Computed values

Q: What does HSE06 give for a (100) film of SiO2 (about 8 Å thick)?
A: The CBM depth below vacuum is 2.02 eV.

Q: What does PBE give for a (110) film of MgO (about 10 Å thick, with Zn for the outermost Mg)?
A: The CBM depth below vacuum is 4.50 eV.

Task: estimate the LDA result for the (112̄0) BrKPTi surface (R3m, rhombohedral) (7.5 Å film) (remark: doubtful: the cells may differ in a second way, such as a distortion that only some of them made, so their differences needn't come from the stated change).
Answer: CBM depth below vacuum 2.68 eV

Task: estimate the HSE06 result for the (112̄0) GaHgO₄Sc surface (R3m, rhombohedral) (8.3 Å film).
Answer: CBM depth below vacuum 4.16 eV